freestanding (001)-oriented ZrO2 thin film 6 cation layers thick, cut from the ferroelectric orthorhombic Pca2_1 phase, polar axis c, 1×2 cell, with 2 × (OH⁻ added on the positive face and H⁺ added on the negative face), doped with 1 Hf for Zr per 53 Å² cell, dopants in the outermost cation layer at the polarization's negative face by r²SCAN on r²SCAN+rVV10 geometries (remark: not checked against measurements) → solution energy (taking up monoclinic HfO2 and giving off monoclinic ZrO2) 0.045 eV per Hf